Calculated properties

Within r²SCAN, W_In + H near the a-Al2O3/bixbyite-In2O3(001) interface (in bixbyite In2O3, 0.9 Å from interface 1) (remark: one site in one model; the passivant doesn't stay bonded at the defect; its depth differs with its charge; not checked against measurements) is found to have a binding energy (positive if bound) relative to interstitial H 7.3 Å into the bixbyite In2O3 (Fermi level at the VBM of bixbyite In2O3) of 0.09 eV, a binding energy (positive if bound) relative to interstitial H 7.3 Å into the bixbyite In2O3 (Fermi level at mid-gap of bixbyite In2O3) of 0.09 eV and a binding energy (positive if bound) relative to interstitial H 7.3 Å into the bixbyite In2O3 (Fermi level at the CBM of bixbyite In2O3) of 0.09 eV.